Simulation summary

Q: What does PBE0-D3(BJ)/SMD//B3LYP-D4 give for the aqueous cleavage of the Si-O bond of Si(OSiH3)2Cl-OSiH3 (a cluster model of SiO2) by water (helped by H3PO4) (3 further explicit waters, etchant at 1 mol/L, associative path) (remark: this method missed its lab check)?
A: The free energy of intermediate 2 (an adduct) with respect to the isolated reactants at 25 °C is 44.9 kJ mol⁻¹ and the Gibbs free energy of TS3 (Si-O bond cleavage) relative to the separated reactants at 25 °C is 59.9 kJ mol⁻¹.

Q: What does r²SCAN-D4/SMD//B3LYP-D4 give for the cleavage of the Sn–O bond by H2O2 (O–O bond retained) in water for the Sn(OH)3-OSn(OH)3 cluster model of SnO2 (3 further explicit waters, etchant at 1 mol/L, a path on which the metal first binds the new group) (remark: this method missed its lab check; includes the metal's uptake of water; the metal may hold too few waters; forms with a further bridge, which can be much lower, were left out)?
A: The G_rel of intermediate 2 after coordination of a new non-water ligand to the metal and before bond cleavage (25 °C, reference: separated reactants) is -97.4 kJ mol⁻¹, the Gibbs free energy of TS3 (Sn-O bond cleavage) relative to the separated reactants at 25 °C is -57.7 kJ mol⁻¹ and the Gibbs free energy change from the separated reactants to the product complex at 25 °C is -68.6 kJ mol⁻¹.

Task: estimate the PBE0-D3(BJ)/SMD//B3LYP-D4 result for the aqueous cleavage of the Si-O bond of SiH-O at a corner of the cage Si4O6, whose other corners bear H (a cluster model of hydrogen silsesquioxane) by water (helped by H3PO4) (3 further explicit waters, etchant at 1 mol/L, associative path) (remark: this method missed its lab check).
Answer: free energy of intermediate 2 (an adduct) with respect to the isolated reactants at 25 °C 38.3 kJ mol⁻¹